| crystal | symmetry | system | method | remark | result | measured |
|---|---|---|---|---|---|---|
| Ti<sub>2</sub>MoAu | Fm-3m | (110) slab, t<sub>film</sub> = 6.7 Å | r²SCAN | - | average distance from each atom to its closest neighbor 2.686 Å; film thickness t from the outermost nuclear positions 4.429 Å; shortest interatomic contact 2.629 Å | - |
| Sc<sub>2</sub>V<sub>2</sub>O<sub>7</sub> | C2/m | S incorporated on the O sublattice (S<sub>O</sub>) (2-fold site), with 7.14% sulfur | OFR2 | - | total magnetic moment per cell 4 μ_B; highest spin magnetic moment among all atomic sites 0.968 μ_B | - |
| YMn3Al2Ga2O12 | C2/m, No. 12 | - | HSE | not the ground state | net magnetic moment μ 0.60 μB per atom | - |
| CoFe | - | (110)-cut slab, ~8 Å thick, outermost Fe replaced by Pt | GGA-PBEsol | - | average distance from each atom to its closest neighbor 2.413 Å; thickness d from the bottommost to the topmost atom 6.125 Å; distance from a substituted site to the nearest host atom in the film 2.423 Å | - |
| BaTeS3 | Pnma | Sr substituting for Ba, 1 in 8 | r²SCAN | - | substitutional energy 0.51 eV | - |
| Cd<sub>5</sub>S<sub>2</sub>Se<sub>3</sub> | I-4m2 | (100) slab, t<sub>film</sub> = 4.2 Å | r²SCAN | - | electron affinity χ 3.71 eV | - |
| MoWO6 | P1 | - | LDA | doubtful: it includes the strain energy of another functional's geometry | formation energy per atom -2.39 eV per atom | - |
| vanadium (V) | Pm-3n | (001) slab, t<sub>film</sub> = 8.9 Å | HSE | - | calculated bandgap 0.00 eV | bulk V (phase not stated): band gap = 0 eV (metallic, no gap) |
| ThNAt | P4/nmm | neutral N vacancy, 24-atom cell | TASK | - | calculated maximum gap around the Fermi energy 1.645 eV; calculated energy gap between occupied and unoccupied states 0.348 eV | - |
| Ca<sub>2</sub>Mg<sub>2</sub>CuP<sub>3</sub> | P6<sub>3</sub>/mmc | neutral P monovacancy (V<sub>P</sub>) (7-fold site), 48-atom simulation cell | r²SCAN | - | mean outward NN displacement Δr around the defect 0.005 Å; maximum host-atom displacement 0.172 Å | - |
| EuPt<sub>2</sub>Si<sub>2</sub> | C2/m | - | HSE | - | mean density of states in a window of roughly ±0.4 eV centred on E<sub>F</sub> 0.384 states/eV per atom; highest spin magnetic moment among all atomic sites 6.908 μ_B | - |
| Cd<sub>5</sub>ZnSeTe<sub>5</sub> | Cm | P incorporated on the Te sublattice (P<sub>Te</sub>) (site 1 of 5), 1 out of 15 | HSE | - | calculated maximum gap around the Fermi energy 1.296 eV; calculated energy gap between occupied and unoccupied states 0.000 eV | - |
| Y<sub>2</sub>Cu<sub>3</sub>Zn<sub>4</sub>Al | P-4m2 | Ga incorporated on the Al sublattice (Ga<sub>Al</sub>), 1 out of 4 | r2SCAN+SOC | - | mean density of states in a window of roughly ±0.4 eV centred on E<sub>F</sub> 0.506 states/eV per atom | - |
| BaNi<sub>4</sub>O<sub>8</sub> | R-3m | - | MS-PBEl | - | mean density of states in a window of roughly ±0.4 eV centred on E<sub>F</sub> 0.496 states/eV per atom; degree of spin polarisation around E<sub>F</sub> 80.95 %; highest spin magnetic moment among all atomic sites 1.084 μ_B | - |
| HfTi<sub>2</sub>C<sub>3</sub> | I4/mmm | neutral Hf monovacancy (V<sub>Hf</sub>), 30-atom simulation cell | mBEEF | - | mean density of states in a window of roughly ±0.4 eV centred on E<sub>F</sub> 0.234 states/eV per atom | - |
| La<sub>2</sub>TaN<sub>3</sub>O | Immm | - | r²SCAN | - | calculated bandgap 0.67 eV | - |